When Nd-doped wurtzite GaN with Nd on 8.33% of cation sites (σ = 0, single SQS configuration, Ga44Nd4N48) is calculated with PBEsol (remark: the same calculation in r2SCAN+rVV10 missed its lab check), the electronic dielectric constant in the basal plane is 6.27 and the high-frequency dielectric constant parallel to the c axis is 6.43. When GaN (wurtzite), Ca content 8.33% and Ti content 8.33% of cation sites (σ = 0, single SQS configuration, Ga40Ca4Ti4N48) is calculated with HSE06 (remark: the same calculation in r2SCAN+rVV10 missed its lab check), the electronic dielectric constant in the basal plane is 5.36 and the high-frequency dielectric constant parallel to the c axis is 5.55. When scandium-doped wurtzite AlN (33.3% of cation sites) with dopants filling consecutive basal planes in turn (fully relaxed Al32Sc16N48 supercell) is calculated with HSE06 (remark: the same calculation in r2SCAN+rVV10 missed its lab check), the electronic dielectric constant in the basal plane is 4.81 and the high-frequency dielectric constant parallel to the c axis is 4.83. When La-doped wurtzite Al0.75Sc0.25N with La on 16.7% of cation sites ((0001) film, +3% biaxial strain, one Al28Sc12La8N48 SQS) is calculated with PBEsol (remark: the same calculation in r2SCAN+rVV10 missed its lab check), the electronic dielectric constant in the basal plane is 6.28 and the high-frequency dielectric constant parallel to the c axis is 6.51. When wurtzite GaN with B on 4.17% of the cation sites ((0001) film at 0% biaxial strain, one quasi-random Ga46B2N48 cell) is calculated with r2SCAN+rVV10 (remark: this method missed its lab check), the electronic dielectric constant in the basal plane is 5.38 and the high-frequency dielectric constant parallel to the c axis is 5.55. We ran HSE06 on wurtzite-type AlN doped with silicon on 4.17% of the cation sites and carbon on 4.17% of the anion sites (σ = 0, single SQS configuration, Al46Si2C2N46) (remark: the same calculation in r2SCAN+rVV10 missed its lab check) and found that its electronic dielectric constant in the basal plane is 4.22 and its high-frequency dielectric constant parallel to the c axis is 4.41. We ran r2SCAN on B-doped wurtzite AlN with B on 20.8% of cation sites (σ = 0, single SQS configuration, Al38B10N48) (remark: the same calculation in r2SCAN+rVV10 missed its lab check) and found that its electronic dielectric constant in the basal plane is 4.35 and its high-frequency dielectric constant parallel to the c axis is 4.52. We ran r2SCAN on wurtzite GaN with Sr on 12.5% of the cation sites and Ti on 12.5% of the cation sites (stress-free, one quasi-random Ga36Sr6Ti6N48 cell) (remark: the same calculation in r2SCAN+rVV10 missed its lab check) and found that its electronic dielectric constant in the basal plane is 6.08 and its high-frequency dielectric constant parallel to the c axis is 6.25. We ran PBEsol on Sc-doped wurtzite GaN with Sc on 25% of cation sites ((0001) film, 0% biaxial strain, one Ga36Sc12N48 SQS) (remark: the same calculation in r2SCAN+rVV10 missed its lab check) and found that its electronic dielectric constant in the basal plane is 6.15 and its high-frequency dielectric constant parallel to the c axis is 6.35. We ran LDA on GaN (wurtzite), Ca content 16.7% and Si content 16.7% of cation sites ((0001) film, -2% biaxial strain, one Ga32Ca8Si8N48 SQS) (remark: the same calculation in r2SCAN+rVV10 missed its lab check) and found that its electronic dielectric constant in the basal plane is 5.59 and its high-frequency dielectric constant parallel to the c axis is 5.82. We ran HSE06 on Cd-doped wurtzite ZnO with Cd on 50% of cation sites (σ = 0, single SQS configuration, Zn24Cd24O48) (remark: the same calculation in r2SCAN+rVV10 missed its lab check) and found that its electronic dielectric constant in the basal plane is 4.22 and its high-frequency dielectric constant parallel to the c axis is 4.27. When wurtzite AlN with Cr on 16.7% of the cation sites (stress-free, one quasi-random Al40Cr8N48 cell) is calculated with HSE06 (remark: the same calculation in r2SCAN+rVV10 missed its lab check), the electronic dielectric constant in the basal plane is 5.12 and the high-frequency dielectric constant parallel to the c axis is 5.12. We ran r2SCAN+rVV10 on wurtzite Al0.75Sc0.25N with Y on 16.7% of the cation sites ((0001) film at -1% biaxial strain, one quasi-random Al28Sc12Y8N48 cell) (remark: this method missed its lab check) and found that its electronic dielectric constant in the basal plane is 5.23 and its high-frequency dielectric constant parallel to the c axis is 5.40. When wurtzite GaN with Be on 6.25% of the cation sites and compensating vacancies on 2.08% of the N sites (stress-free, one quasi-random Ga45Be3N47 cell) is calculated with r2SCAN (remark: the same calculation in r2SCAN+rVV10 missed its lab check), the electronic dielectric constant in the basal plane is 5.41 and the high-frequency dielectric constant parallel to the c axis is 5.63. When wurtzite GaN with substitutional Zn on 18.8% of cations, charge-compensated by N vacancies on 6.25% of the N sublattice (σ = 0, single SQS configuration, Ga39Zn9N45) is calculated with HSE06 (remark: the same calculation in r2SCAN+rVV10 missed its lab check), the electronic dielectric constant in the basal plane is 5.19 and the high-frequency dielectric constant parallel to the c axis is 5.36. We ran HSE06 on GaN (wurtzite), Zn content 12.5% and Ti content 12.5% of cation sites (σ = 0, single SQS configuration, Ga36Zn6Ti6N48) (remark: the same calculation in r2SCAN+rVV10 missed its lab check) and found that its electronic dielectric constant in the basal plane is 5.50 and its high-frequency dielectric constant parallel to the c axis is 5.73. We ran r2SCAN+rVV10 on wurtzite AlN with Mg on 16.7% of the cation sites and Hf on 16.7% of the cation sites ((0001) film at -1% biaxial strain, one quasi-random Al32Mg8Hf8N48 cell) (remark: this method missed its lab check) and found that its electronic dielectric constant in the basal plane is 4.76 and its high-frequency dielectric constant parallel to the c axis is 5.00. When Cd-doped wurtzite ZnO with Cd on 25% of cation sites ((0001) film, -2% biaxial strain, one Zn36Cd12O48 SQS) is calculated with r2SCAN+rVV10 (remark: this method missed its lab check), the electronic dielectric constant in the basal plane is 5.06 and the high-frequency dielectric constant parallel to the c axis is 5.20. We ran r2SCAN+rVV10 on w-GaN with mutually compensating cation and nitrogen vacancies (4.17% and 4.17% of the respective sublattices) (fully relaxed Ga46N46 supercell) (remark: this method missed its lab check) and found that its electronic dielectric constant in the basal plane is 5.60 and its high-frequency dielectric constant parallel to the c axis is 5.62. When GaN (wurtzite), Li content 12.5% and Nb content 12.5% of cation sites (σ = 0, single SQS configuration, Ga36Li6Nb6N48) is calculated with r2SCAN+rVV10 (remark: this method missed its lab check; the gap is narrow, which makes responses unsure), the electronic dielectric constant in the basal plane is 6.35 and the high-frequency dielectric constant parallel to the c axis is 6.81. When Al0.67Sc0.33N (wurtzite), Mg content 4.17% and Hf content 4.17% of cation sites (σ = 0, single SQS configuration, Al28Sc16Hf2Mg2N48) is calculated with PBEsol (remark: the same calculation in r2SCAN+rVV10 missed its lab check), the electronic dielectric constant in the basal plane is 5.53 and the high-frequency dielectric constant parallel to the c axis is 5.90. When AlN (wurtzite), Ca content 8.33% and Ti content 8.33% of cation sites ((0001) film, -2% biaxial strain, one Al40Ca4Ti4N48 SQS) is calculated with r2SCAN+rVV10 (remark: this method missed its lab check), the electronic dielectric constant in the basal plane is 4.68 and the high-frequency dielectric constant parallel to the c axis is 4.99. We ran r2SCAN on Nd-doped wurtzite AlN with Nd on 8.33% of cation sites (σ = 0, single SQS configuration, Al44Nd4N48) (remark: the same calculation in r2SCAN+rVV10 missed its lab check) and found that its electronic dielectric constant in the basal plane is 4.60 and its high-frequency dielectric constant parallel to the c axis is 4.74. When wurtzite-type AlN doped with calcium on 4.17% of the cation sites and oxygen on 4.17% of the anion sites (σ = 0, single SQS configuration, Al46Ca2N46O2) is calculated with LDA (remark: the same calculation in r2SCAN+rVV10 missed its lab check), the electronic dielectric constant in the basal plane is 4.47 and the high-frequency dielectric constant parallel to the c axis is 4.68. When Gd-doped wurtzite GaN with Gd on 8.33% of cation sites ((0001) film, -2% biaxial strain, one Ga44Gd4N48 SQS) is calculated with PBEsol (remark: the same calculation in r2SCAN+rVV10 missed its lab check), the electronic dielectric constant in the basal plane is 6.01 and the high-frequency dielectric constant parallel to the c axis is 6.32. We ran r2SCAN on wurtzite Al0.75Sc0.25N with B on 8.33% of the cation sites ((0001) film at +1% biaxial strain, one quasi-random Al32Sc12B4N48 cell) (remark: the same calculation in r2SCAN+rVV10 missed its lab check) and found that its electronic dielectric constant in the basal plane is 4.88 and its high-frequency dielectric constant parallel to the c axis is 5.08. When Y-doped wurtzite GaN with Y on 33.3% of cation sites ((0001) film, -2% biaxial strain, one Ga32Y16N48 SQS) is calculated with r2SCAN+rVV10 (remark: this method missed its lab check), the electronic dielectric constant in the basal plane is 5.98 and the high-frequency dielectric constant parallel to the c axis is 6.06. We ran r2SCAN+rVV10 on Gd-doped wurtzite Al0.75Sc0.25N with Gd on 8.33% of cation sites (σ = 0, single SQS configuration, Al32Sc12Gd4N48) (remark: this method missed its lab check) and found that its electronic dielectric constant in the basal plane is 5.11 and its high-frequency dielectric constant parallel to the c axis is 5.28. When AlN (wurtzite), Ca content 16.7% and Si content 16.7% of cation sites ((0001) film, +3% biaxial strain, one Al32Ca8Si8N48 SQS) is calculated with r2SCAN (remark: the same calculation in r2SCAN+rVV10 missed its lab check), the electronic dielectric constant in the basal plane is 4.56 and the high-frequency dielectric constant parallel to the c axis is 4.60. When Gd-doped wurtzite AlN with Gd on 33.3% of cation sites ((0001) film, +1% biaxial strain, one Al32Gd16N48 SQS) is calculated with PBEsol (remark: the same calculation in r2SCAN+rVV10 missed its lab check), the electronic dielectric constant in the basal plane is 5.95 and the high-frequency dielectric constant parallel to the c axis is 6.02. When Lu-doped wurtzite Al0.75Sc0.25N with Lu on 8.33% of cation sites (σ = 0, single SQS configuration, Al32Sc12Lu4N48) is calculated with r2SCAN+rVV10 (remark: this method missed its lab check), the electronic dielectric constant in the basal plane is 5.00 and the high-frequency dielectric constant parallel to the c axis is 5.21. We ran HSE06 on Y-doped wurtzite Al0.75Sc0.25N with Y on 2.08% of cation sites (σ = 0, single SQS configuration, Al35Sc12YN48) (remark: the same calculation in r2SCAN+rVV10 missed its lab check) and found that its electronic dielectric constant in the basal plane is 4.65 and its high-frequency dielectric constant parallel to the c axis is 4.84.